Simulation summary

formula	symmetry	functional	result
tetragonal U2CuLiO2Se2	P-4m2	r2SCAN	electron mass (in the ab plane) 0.56 m_e; electron mass (along c) 4.0 m_e
tetragonal AuNp2Sb4	P-4m2	r2SCAN+rVV10	formation energy -0.6 eV/atom